DFT results

Cr2 N1 in P-31m was studied in B3LYP (remark: in its own antiferromagnetic order), where its net magnetic moment equals 0.0 μB per atom.
Within revTPSS, TiOBr in Pmmn (remark: it relaxed far from the starting structure) is found to have a net magnetic moment of 0.0 μB per atom.
Within HSEsol, C15 ZrCo2 in Fd-3m (remark: in its own antiferromagnetic order) is found to have a net magnetic moment of 0.0 μB per atom.
Within r2SCAN0, rutile MnF2 in P42/mnm (remark: in its own antiferromagnetic order) is found to have a net magnetic moment of 0.0 μB per atom.
berthierite (FeSb₂S₄) was studied in LDA, where its net magnetic moment equals 0.0 μB per atom.
K₂Mn(SO₄)₂·2H₂O in P-1 was studied in PBE+D3 (remark: D3 may have made this false; in its own antiferromagnetic order), where its net magnetic moment equals 0.0 μB per atom.
Within PBE0, B4 U1 in P4/mbm is found to have a net magnetic moment of 0.5 μB per atom.
Within RPBE, La5Si3 in I4/mcm is found to have a net magnetic moment of 0.1 μB per atom.
Within MS2, Ti4Ni2O in Fd-3m is found to have a net magnetic moment of 0.3 μB per atom.
hcp Co in P6₃/mmc was studied in LDA, where its net magnetic moment equals 1.5 μB per atom. In the lab, Co (P63/mmc) shows a saturation moment per atom of 1.7 μB (0 K).
Ni1 O4 S1 in Cmcm was studied in BEEF-vdW (remark: in its own antiferromagnetic order), where its net magnetic moment equals 0.0 μB per atom.
rhombohedral TiF3 in R-3c was studied in optB88-vdW, where its net magnetic moment equals 0.2 μB per atom.